Calculated properties

Compound  Symmetry  System  Method  Remark  ¹⁷O Fermi contact term [MHz]  Anisotropic part b of the ¹⁷O hyperfine interaction (A∥ = a_iso + 2b) [MHz]  Electric quadrupole interaction constant eQV_zz/h of O-17 [MHz]  Voronoi atomic spin population ρ [electrons]
HfZrO4  Pc  La on Hf's site next to N on O's site, polar orthorhombic phase, Hf and Zr in alternate (001) planes, charge +1, spin 1/2, on the O site with 2 Hf and 2 Zr at a mean 2.19 Å, about C1 symmetry, nucleus: O with 2 Hf at 2.03 to 2.21 Å and 1 Zr at 2.13 Å, 2.64 Å from the atom with the most spin  DD-PBE0 on HSE06 geometries  this charge is never the stable one  -5.82  -4.68  1.78  0.028